{"compound": "monoclinic ScCu3In2O6", "space_group": "C2/m", "method": "PBEsol", "minimum distance from O to its nearest neighbors [angstrom]": 1.821, "longest center-to-vertex distance in the O coordination polyhedron [angstrom]": 1.821}
{"compound": "monoclinic PbPdCo2O4", "space_group": "P2/m", "method": "PBEsol", "minimum distance from O to its nearest neighbors [angstrom]": 1.848, "longest center-to-vertex distance in the O coordination polyhedron [angstrom]": 2.176}
{"compound": "monoclinic InGaScAlO6", "space_group": "Cm", "method": "PBE", "minimum distance from O to its nearest neighbors [angstrom]": 1.825, "longest center-to-vertex distance in the O coordination polyhedron [angstrom]": 2.226}
{"compound": "monoclinic ZrSiO4", "space_group": "P2/c", "method": "PBE", "minimum distance from O to its nearest neighbors [angstrom]": 1.773, "longest center-to-vertex distance in the O coordination polyhedron [angstrom]": 1.795}
{"compound": "orthorhombic Ta3VO10", "space_group": "Amm2", "system": "sheared by +4.5% between the [001] and [100] axes", "method": "PBEsol", "remark": "doubtful", "minimum distance from O to its nearest neighbors [angstrom]": 1.675}
{"compound": "LiAlW2O8", "space_group": "P2", "method": "PBE", "minimum distance from O to its nearest neighbors [angstrom]": 1.812, "longest center-to-vertex distance in the O coordination polyhedron [angstrom]": 2.096}
{"compound": "monoclinic YScAl2O6", "space_group": "P21/c", "method": "PBEsol", "minimum distance from O to its nearest neighbors [angstrom]": 1.756, "longest center-to-vertex distance in the O coordination polyhedron [angstrom]": 1.870}
{"compound": "monoclinic TiRu3O8", "space_group": "C2/m", "method": "r2SCAN", "minimum distance from O to its nearest neighbors [angstrom]": 1.937, "longest center-to-vertex distance in the O coordination polyhedron [angstrom]": 2.010}
{"compound": "monoclinic CdSnO3", "space_group": "C2/m", "method": "PBEsol", "minimum distance from O to its nearest neighbors [angstrom]": 1.998, "longest center-to-vertex distance in the O coordination polyhedron [angstrom]": 2.301}
{"compound": "monoclinic NbTi3O8", "space_group": "P2/m", "method": "r2SCAN", "minimum distance from O to its nearest neighbors [angstrom]": 1.939, "longest center-to-vertex distance in the O coordination polyhedron [angstrom]": 2.027}
{"compound": "CrMo3O12", "space_group": "Pm", "method": "rVV10", "remark": "doubtful", "minimum distance from O to its nearest neighbors [angstrom]": 1.579}
{"compound": "orthorhombic ZrOHCl", "space_group": "Pmm2", "system": "-0.8% biaxial strain parallel to (001)", "method": "PBE", "remark": "doubtful", "minimum distance from O to its nearest neighbors [angstrom]": 0.991, "longest center-to-vertex distance in the O coordination polyhedron [angstrom]": 0.991}
{"compound": "SnSiO4", "space_group": "C2", "method": "PBEsol", "minimum distance from O to its nearest neighbors [angstrom]": 1.625, "longest center-to-vertex distance in the O coordination polyhedron [angstrom]": 1.912}
{"compound": "monoclinic Sr2HfSnO6", "space_group": "C2/m", "method": "PBEsol", "minimum distance from O to its nearest neighbors [angstrom]": 2.058, "longest center-to-vertex distance in the O coordination polyhedron [angstrom]": 2.066}
{"compound": "monoclinic CaSn2CdO4", "space_group": "Pm", "method": "LDA", "minimum distance from O to its nearest neighbors [angstrom]": 2.040, "longest center-to-vertex distance in the O coordination polyhedron [angstrom]": 2.804}
{"compound": "monoclinic MgSnSi2O7", "space_group": "C2", "method": "PBE", "minimum distance from O to its nearest neighbors [angstrom]": 1.621, "longest center-to-vertex distance in the O coordination polyhedron [angstrom]": 1.655}
{"compound": "monoclinic Sn2GeSiO8", "space_group": "C2", "method": "PBEsol", "minimum distance from O to its nearest neighbors [angstrom]": 1.638, "longest center-to-vertex distance in the O coordination polyhedron [angstrom]": 1.966}
{"compound": "Sc2GaAlO6", "space_group": "Cm", "method": "PBEsol", "minimum distance from O to its nearest neighbors [angstrom]": 1.786, "longest center-to-vertex distance in the O coordination polyhedron [angstrom]": 2.269}
{"compound": "InSc3O6", "space_group": "Pm", "method": "r2SCAN", "minimum distance from O to its nearest neighbors [angstrom]": 1.976, "longest center-to-vertex distance in the O coordination polyhedron [angstrom]": 2.307}
{"compound": "MgSiO3", "space_group": "C2/m", "method": "PBE", "minimum distance from O to its nearest neighbors [angstrom]": 1.604, "longest center-to-vertex distance in the O coordination polyhedron [angstrom]": 1.715}
{"compound": "LiMoP2O8", "space_group": "P21/c", "method": "PBE", "minimum distance from O to its nearest neighbors [angstrom]": 1.481, "longest center-to-vertex distance in the O coordination polyhedron [angstrom]": 1.601}
{"compound": "θ-Al2O3", "space_group": "C2/m", "method": "PBEsol", "minimum distance from O to its nearest neighbors [angstrom]": 1.769, "longest center-to-vertex distance in the O coordination polyhedron [angstrom]": 2.005}
{"compound": "monoclinic ZnGeO3", "space_group": "C2/c", "method": "PBE", "minimum distance from O to its nearest neighbors [angstrom]": 1.771, "longest center-to-vertex distance in the O coordination polyhedron [angstrom]": 2.136}
{"compound": "monoclinic Rb2MoO4", "space_group": "C2/m", "method": "PBE", "minimum distance from O to its nearest neighbors [angstrom]": 1.782, "longest center-to-vertex distance in the O coordination polyhedron [angstrom]": 1.787}
{"compound": "monoclinic ordered Zr0.25Ti0.75O2", "space_group": "P2/m", "method": "PBE", "minimum distance from O to its nearest neighbors [angstrom]": 1.976, "longest center-to-vertex distance in the O coordination polyhedron [angstrom]": 2.137}
{"compound": "MgTiO3", "space_group": "C2/m", "method": "PBEsol", "minimum distance from O to its nearest neighbors [angstrom]": 1.750, "longest center-to-vertex distance in the O coordination polyhedron [angstrom]": 2.266}
{"compound": "monoclinic MgCdSn2O6", "space_group": "Cm", "method": "PBE", "minimum distance from O to its nearest neighbors [angstrom]": 1.995, "longest center-to-vertex distance in the O coordination polyhedron [angstrom]": 2.256}
{"compound": "Sn3GeO8", "space_group": "P2", "method": "PBEsol", "minimum distance from O to its nearest neighbors [angstrom]": 1.886, "longest center-to-vertex distance in the O coordination polyhedron [angstrom]": 2.158}
{"compound": "CrOsO6", "space_group": "P4/mbm", "system": "+1% biaxial strain in the (001) plane", "method": "r2SCAN", "remark": "doubtful", "minimum distance from O to its nearest neighbors [angstrom]": 1.816, "longest center-to-vertex distance in the O coordination polyhedron [angstrom]": 1.871}
{"compound": "monoclinic ordered Mg0.5Zn0.5O", "space_group": "Cm", "method": "PBE", "minimum distance from O to its nearest neighbors [angstrom]": 1.979, "longest center-to-vertex distance in the O coordination polyhedron [angstrom]": 2.016}
{"compound": "monoclinic ordered Ge0.5Si0.5O2", "space_group": "P21", "method": "PBEsol", "minimum distance from O to its nearest neighbors [angstrom]": 1.619, "longest center-to-vertex distance in the O coordination polyhedron [angstrom]": 1.755}
{"compound": "monoclinic HfNb2TiO8", "space_group": "Pm", "method": "r2SCAN", "minimum distance from O to its nearest neighbors [angstrom]": 1.949, "longest center-to-vertex distance in the O coordination polyhedron [angstrom]": 2.105}